Computed values

bare monoclinic ZrO2(001), ordered monolayer of the sulfonic acid C8H18O3S (R-SO3H → RSO3* + H*, R = octyl, H* on a surface anion), 3.73 molecules per nm², 1 per cell by rev-vdW-DF2 (remark: this kind of calculation missed its lab check) → film thickness from the topmost atom of the uncoated substrate to the topmost atom of the monolayer, ignoring hydrogen 8.8 Å
Cl at the Σ3 (111)[1-10] symmetric tilt grain boundary (coherent twin) in fcc Rh, 1.33 solute atoms per nm² by r2SCAN (remark: this method missed its lab check) → most negative segregation energy among the sites, from the most stable site in bulk Rh (negative = attractive) -0.12 eV
bare Au(111) surface, ordered monolayer of the carboxylic acid C7H5F9O2 (R-COOH → RCOO* + ½ H2, R = 1H,1H,2H,2H-perfluorohexyl), 2.29 molecules per nm², 1 per cell by BEEF-vdW on rev-vdW-DF2 geometries (remark: not checked against measurements; without the herringbone reconstruction) → average reaction energy per adsorbate (uncoated surface and gas as reference, negative = favourable) 0.08 eV, work function Φ of the uncoated substrate 5.38 eV
α-cristobalite SiO$_{2}$(101) surface with 4.9 single silanol groups per nm², band of the symmetric N-H stretch of NH2 bonded to Hf (one mode per cell) at the reacting site after the step O-HfI3* + NH3 → O-HfI2(NH2)* + HI (earlier: HfI4 binds at O-H and loses I as HI), 1.6 nm² cell by r2SCAN+rVV10 (remark: the product may have lower forms) → ⟨d⟩ of the stretching bonds 1.015 Å, Cartesian spring constant between the bonded atoms along the internuclear axis 41.1 eV/Å²
reaction SiH$_{3}$CH$_{3}$* → CH$_{3}$* + SiH$_{3}$* on Si-terminated tetragonal WSi$_{2}$(112) precovered with 4.0 N(CH$_{3}$)$_{2}$ per nm², 1.24 nm² cell by rev-vdW-DF2 (remark: the barrier may be too low, as DFT didn't follow the whole path) → C-Si separation at the saddle point for the dissociating bond 2.58 Å, ν$_{imag}$ of the transition state (magnitude, slab frozen) 487 cm-1, net atomic Bader charges summed over the adsorbate in the transition state -0.34 e, ΔE$_{ZPE}$‡ for the forward reaction -0.09 eV
Ti (P6$_{3}$/mmc), Al substituting for Ti at the unstable stacking fault for 1/3[$\bar{1}$2$\bar{1}$0] slip on (10$\bar{1}$0) by r2SCAN (remark: this method probably overstates the magnetism) → nearest-neighbour distance of Al at the site closest to the fault plane 2.766 Å, shortest bond length of Al in the bulk-like region away from the fault 2.837 Å
HfSi(s) formation via HfCl$_{4}$(g) + 3 SiH$_{3}$N(CH$_{3}$)$_{2}$(g) → HfSi(s) + 3 HN(CH$_{3}$)$_{2}$(g) + 2 SiCl$_{2}$(g) + 3 H$_{2}$(g) by rev-vdW-DF2 (remark: this method missed its lab check, putting depositions too far uphill) → electronic energy change of the reaction, ΔE 4.14 eV, free energy of reaction, ΔG$_{r}$, at 200 °C and a partial pressure of 1 bar for each gas 1.77 eV, free energy of reaction, ΔG$_{r}$, at 300 °C and a partial pressure of 1 bar for each gas 1.27 eV, free energy of reaction, ΔG$_{r}$, at 400 °C and a partial pressure of 1 bar for each gas 0.78 eV
gas-phase reaction Rh(Me-amd)(CO)2 → Rh(CO)2 + Me-amd, Me-amd: N,N'-dimethylacetamidinate by a collision-limit estimate on CCSD(T)//PBE0-D3(BJ) with Lindemann falloff (remark: not checked against measurements; the program warned about an electronic state) → log10 of the upper-bound first-order rate constant (s⁻¹) at 300 °C under 100 Pa of N$_{2}$ -15.5
HfF$_{4}$(100), reaction Hf* + 4 F* + 2 THF(g) → Hf vacancy + HfF4(THF)2(g) at a top Hf atom (originally bonded to 6 F), 1.52 nm² cell by r2SCAN+rVV10 (remark: not checked against measurements) → overall reaction energy per atom removed 1.57 eV
ZnSe (F-43m) with Al on 1.56% of the Zn sites (3.4×10²⁰ cm⁻³), periodic array of neutral dopants, at the undoped r2SCAN lattice, no spin-orbit coupling by r2SCAN (remark: not checked against measurements) → electron Fermi energy (E$_{F}$ − E$_{c}$) from the unperturbed host band structure at the same carrier concentration 0.876 eV, DOS(E$_{F}$) of the pristine host under equivalent rigid-band electron doping 8.8e+20 per eV per cm³
TiN (Fm$\bar{3}$m), Re dopant on a Ti site, rich limits set by the pure elements or spontaneous vacancies, ignoring other compounds by PBEsol on r2SCAN geometries (remark: not checked against measurements) → Re impurity formation energy in the Ti-rich limit, referenced to bulk Re 3.52 eV, Re impurity formation energy in the N-rich limit, referenced to bulk Re 0.98 eV
gas-phase protolysis Rh(cod)Cp + HBr → Rh(cod)Br + CpH, cod: 1,5-cyclooctadiene by r2SCAN-D4//ωB97X-D3(BJ) (remark: the same calculation in ωB97M-V missed its lab check on activation energies; the saddle lies below the separated products) → activation enthalpy at 298 K relative to the separated reactants on the singlet surface 34.2 kJ/mol
Sb-doped AlN (P63mc, 2.78% of N sites substituted, 1.3×10²¹ cm⁻³), periodic array of neutral dopants, at the undoped r2SCAN lattice, no spin-orbit coupling by HSE06 on r2SCAN geometries (remark: not checked against measurements; other states lie between the host-like edges) → calculated energy gap between the highest occupied and lowest unoccupied bands of the doped cell on the k-point mesh 3.414 eV
SnS-type monolayer SnSiTe$_{2}$ with Si and Te in the upper half and Sn and Te in the lower half, in a form with the polar displacement turned along the zigzag axis, on the polar form's lattice by r2SCAN (remark: not checked against measurements; the gap closes away from the polar form, so it's sensitive to the k-mesh) → energy difference ΔE relative to the polar phase 339.83 meV per 4-atom cell
tetragonal GeO$_{2}$, Ir dopant on a Ge site, charge +1, spin 1, about D2h symmetry, nucleus: Ir with 6 O at 1.92 to 1.93 Å, part of the defect and with the most spin by DD-PBE0 on HSE06 geometries → Voronoi spin population of the atom 1.166 electrons
bare Pt(111), N atom (in C2H6N; bonded to 2 C, and to 2 Pt of the surface) of the adsorbed product of the step Hf(NMe2)4 → Hf(NMe2)3* + NMe2*, coverage 0.94 per nm² by r2SCAN ΔSCF on r2SCAN+rVV10 geometries (remark: its lab check passed, but had no case like this; the program warned about the relaxation's electronic state; the product may have lower forms) → N 1s binding energy (referenced to the Fermi level, calibrated to one measured line) 398.56 eV
gaseous Cu(hfac)2, name: bis(hexafluoroacetylacetonato)copper by G0W0@ωB97X-D3(BJ)//ωB97X-D3(BJ) (remark: not checked against measurements) → binding energy of the occupied level numbered 25 from the HOMO, degenerate sets counted once 16.1 eV, binding energy of the occupied level numbered 26 from the HOMO, degenerate sets counted once 16.2 eV, binding energy of the occupied level numbered 27 from the HOMO, degenerate sets counted once 16.4 eV, binding energy of the occupied level numbered 28 from the HOMO, degenerate sets counted once 16.4 eV, binding energy of the occupied level numbered 29 from the HOMO, degenerate sets counted once 16.5 eV, binding energy of the occupied level numbered 30 from the HOMO, degenerate sets counted once 16.9 eV
Al_Ga + F near the interface of amorphous HfO$_{2}$ on amorphous InGaZnO$_{4}$, 2.9 Å into the amorphous InGaZnO4 from interface 1 by HISS (remark: one site in one model; a metastable level in HSE06; its depth differs with its charge; the same calculation in HSE06 missed its lab check) → E(0/-1) − E$_{V}$, with E$_{V}$ of amorphous InGaZnO$_{4}$ 1.33 eV
gas-phase insertion Pt(MeCp)(CH3)3 + GeH2 → Pt(GeH2CH3)(MeCp)(CH3)2 by transition-state theory with Eckart tunneling on PBE0-D3(BJ)//ωB97X-D3(BJ) (remark: the same calculation in ωB97M-V missed its lab check on rates; part of the path wasn't followed, so the barrier may be higher; overstated, as the saddle lies below the reactants; may be far slower at low pressure) → log10 of the bimolecular rate constant in cm³/(molecule·s) at 100 °C (high-pressure limit) -10.3, log10 of the bimolecular rate constant in cm³/(molecule·s) at 200 °C (high-pressure limit) -11.1, log10 of the bimolecular rate constant in cm³/(molecule·s) at 300 °C (high-pressure limit) -11.6, log10 of the bimolecular rate constant in cm³/(molecule·s) at 400 °C (high-pressure limit) -11.9
gaseous AlH(NiPr2), name: (diisopropylamido)hydridoaluminium by binary-encounter-Bethe (BEB) theory on G0W0 levels//ωB97X-D3(BJ) (remark: not checked against measurements) → electron-impact ionisation rate coefficient for Maxwellian electrons at kT = 2 eV 1e-15 m³/s, electron-impact ionisation rate coefficient for Maxwellian electrons at kT = 3 eV 6.5e-15 m³/s, electron-impact ionisation rate coefficient for Maxwellian electrons at kT = 5 eV 3.7e-14 m³/s, electron-impact ionisation rate coefficient for Maxwellian electrons at kT = 10 eV 1.8e-13 m³/s
decomposition of surface-bound CH$_{3}$CH$_{2}$I to surface-bound C$_{2}$H$_{5}$ and I on Ru(0001) with 2.9 coadsorbed PF$_{3}$ per nm², 1.02 nm² cell by harmonic transition-state theory on optB88-vdW//rev-vdW-DF2 (remark: the same calculation in rev-vdW-DF2 missed its lab check on clean surfaces' barriers) → log10(k$_{f}$/s⁻¹) at 200 °C 7.6, log10(k$_{f}$/s⁻¹) at 300 °C 8.4, log10(k$_{f}$/s⁻¹) at 400 °C 9.0, log10 of the reverse reaction rate per site in s⁻¹ at unit coverages and 300 °C -3.7
hydroxylated α-Al2O3(0001), with 15.3 bridging OH per nm², band of the C-C stretch of CH3 bonded to C (mixed with the bend of OH bonded to two Al; twist of CH2 bonded to C and Ru; the higher in wavenumber of 2 such; one mode per cell) at the reacting site after the step Ru(dmbd)(CO)3 → Ru(dmbd)(CO)2* + CO (dmbd = 2,3-dimethylbutadiene), 1.4 nm² cell by PBEsol (remark: such values missed their lab check in r2SCAN+rVV10; the product may have lower forms) → harmonic vibrational frequency 903 cm-1
gaseous BOI, name: iodooxoboron by G0W0@ωB97X-D3(BJ)//ωB97X-D3(BJ) → binding energy of the occupied level numbered 1 from the HOMO, degenerate sets counted once 11.3 eV, binding energy of the occupied level numbered 2 from the HOMO, degenerate sets counted once 13.5 eV, binding energy of the occupied level numbered 3 from the HOMO, degenerate sets counted once 14.4 eV, binding energy of the occupied level numbered 4 from the HOMO, degenerate sets counted once 15.6 eV
nitrided SiO$_{2}$ on the (11$\bar{2}$0) face of 4H-SiC, C atom (bonded to 1 H at 1.11 Å and 3 Si at 1.94 to 1.99 Å; bonded to the added H; 6.9 Å into the 4H-SiC from the other interface) at interstitial H (charge +1; 7.3 Å into the 4H-SiC from the interface) in a stack by HSE06 ΔSCF (remark: atoms' shifts narrowly missed their lab check; one small model of the interface) → C 1s binding energy minus its average over interior sites of the 4H-SiC without the defect 1.58 eV